Calculated properties

Calculations on the Al_Si substitutional defect near the SiO<sub>2</sub>/Al<sub>0.25</sub>Ga<sub>0.75</sub>N interface, polar-face model (depth 1.9 Å in a-SiO<sub>2</sub> from interface 2 with the N face (000-1) of Al<sub>0.25</sub>Ga<sub>0.75</sub>N, site with 1 N and 3 O neighbours) with HSE06 hybrid DFT (remark: one site in one model; this method missed its lab check) yield a transition level above valence band of Al0.25Ga0.75N (0/-1) of 1.31 eV, a transition level below conduction band of Al0.25Ga0.75N (0/-1) of 2.41 eV, a transition level above valence band of amorphous SiO2 (0/-1) of 2.16 eV and a transition level below conduction band of amorphous SiO2 (0/-1) of 5.31 eV. With HSE06 hybrid DFT, we obtain for interstitial O near the Al<sub>2</sub>O<sub>3</sub>/Al<sub>0.25</sub>Ga<sub>0.75</sub>N(0001) interface (0.5 Å into the Al0.25Ga0.75N from interface 1, the Ga face, (0001), of Al0.25Ga0.75N against Al2O3, bonded to 1 Al + 3 Ga at charge +2, bonded to 1 Al + 2 Ga at charge -2) (remark: one site in one model; a metastable level; includes a wider rearrangement of the stack; its depth differs with its charge; this method missed its lab check) a transition level above valence band of Al0.25Ga0.75N (0/-1) of 3.29 eV, a transition level below conduction band of Al0.25Ga0.75N (0/-1) of 0.42 eV, a transition level above valence band of amorphous Al2O3 (0/-1) of 3.52 eV and a transition level below conduction band of amorphous Al2O3 (0/-1) of 1.92 eV. Calculations on Ga vacancy near the pseudomorphic Al<sub>0.25</sub>Ga<sub>0.75</sub>N/GaN(0001) interface (4.2 Å inside GaN from its N-polar (000-1) interface with Al<sub>0.25</sub>Ga<sub>0.75</sub>N (interface 2), bonded to 4 N) with HSE06 hybrid DFT (remark: one site in one model; this method missed its lab check) yield a transition level above valence band of Al0.25Ga0.75N (-1/-2) of 1.99 eV, a transition level below conduction band of Al0.25Ga0.75N (-1/-2) of 1.73 eV, a transition level above valence band of GaN (-2/-3) of 2.23 eV, a transition level below conduction band of GaN (-2/-3) of 0.98 eV, a transition level above valence band of Al0.25Ga0.75N (-2/-3) of 2.40 eV and a transition level below conduction band of Al0.25Ga0.75N (-2/-3) of 1.31 eV. With r2SCAN meta-GGA, we obtain for an N dangling bond (backed by two Si and one Ga) with added H near the interface of Si3N4 on the polar faces of Al0.25Ga0.75N (1.1 Å into the amorphous Si3N4 from interface 1, the metal face, (0001), of Al0.25Ga0.75N against Si3N4) (remark: one site in one model; one charge is only metastable; the glass itself may hold the carrier; a lower structure may be missing; the carrier is trapped on other atoms nearby; the same calculation in HSE06 missed its lab check) a transition level above valence band of Al0.25Ga0.75N (+1/0) of 0.42 eV.